## Be₃P₄O₁₃ (P1)
DD-r²SCANH results
calculated VBM–CBM gap: 10.8 eV

## Mg₂PoTe (I4̄2d)
HSE06 with spin-orbit coupling results
calculated VBM–CBM gap: 2.0 eV

## Cs₂CuHg₂O₄ (P1̄)
r²SCAN+rVV10 results
density ρ: 6.39 g/cc
energy above the lowest-energy combination of other phases: 41 meV atom⁻¹
cohesive energy: 2.98 eV per atom

## BeWO4 (I41/amd)
GGA-PBE results
density ρ: 7.71 g/cc
energy above the lowest-energy combination of other phases: 133 meV atom⁻¹
cohesive energy: 6.33 eV per atom